Simulation summary

Crystal & System & Method & Remark & Vertical defect level above the valence band edge of amorphous InGaZnO$_4$, charge state +1 to 0 [eV] & Ionic relaxation energy in charge state 0 after a vertical transition from charge state +1 [eV] & Vertical defect level above the valence band edge of amorphous InGaZnO$_4$, charge state 0 to +1 [eV] & Ionic relaxation energy in charge state +1 after a vertical transition from charge state 0 [eV] & Configuration coordinate displacement ΔQ for the +1/0 transition [amu^½ Å] \\
\hline
vacant O site near the boundary between non-crystalline Al$_2$O$_3$ and non-crystalline InGaZnO$_4$ & 1.6 Å into the amorphous InGaZnO4 from interface 2, at a site bonded to 2 In + 2 Zn & HSE06 hybrid DFT & one site in one model; a metastable level; the glass itself may hold the carrier; includes a wider rearrangement of the stack; this method missed its lab check; includes rebonding & 3.28 & 1.05 & 0.55 & 1.68 & 20.3 \\